First-principles data

[r2SCAN meta-GGA] coincidence interface of Ir(111) with Al-terminated α-Al2O3(0001), 3:1 coincidence cell, rotation angle 30°, Al2O3 strained by -1.1% and -1.1% (remark: an idealized interface): shortest Ir-Al distance across the interface = 2.61 Å, shortest Ir-O distance across the interface = 2.55 Å
[LAK with a full core hole on r²SCAN geometries] amorphous mixed oxide of indium, gallium and zinc in the atomic proportions 5:1:3, O atom (neighbours Zn at 1.86 Å (which has 4 O), In at 2.12 Å (5 O), In at 2.20 Å (6 O), Zn at 2.28 Å (5 O)), quenched, defect-free, sample ID 1, 1 eV broadening applied, energy calibrant: measured ZnO peak (remark: not checked against measurements; a learned potential made the glass): O K-edge σ_abs at peak 1 of 3 = 1.10 Mb, O K-edge XANES peak height (absolute cross section, 2nd of 3 peaks) = 0.70 Mb, maximum cross-section of the 3rd of 3 peaks in the O K-edge absorption spectrum = 0.52 Mb
[HSE06-D3//r²SCAN+rVV10] TiCl4 adsorbed on AlN(10-10), with one F on each top Al and one H on each top N, non-dissociative adsorption, θ = 1.08 nm⁻² (remark: not checked against measurements): adsorption energy, defined as E(adsorbate/surface) − E(surface) − E(free adsorbate) = -0.97 eV
[PBE0-D3(BJ) on r²SCAN+rVV10 geometries] boron-doped amorphous silica (4 B per 15 Si, Si30B8O72 supercell), reaction B-O + NH3 → B-NH2 + H-O of one molecule with one B-O bond, single representative site, bond length 1.36 Å, bond angle 143° at the leaving O, nearest neighbors 3 O for the attacked B and 1 B and 1 Si for the leaving O (remark: the glass is a bond-switching model): calculated HOMO–LUMO gap at Γ of the initial molecule-free cell = 8.25 eV, calculated cell bandgap at the Γ point with the molecule adjacent, prior to reaction = 7.88 eV, calculated Eg (Γ point, TS) = 7.50 eV, calculated supercell band gap at Γ in the product state = 7.42 eV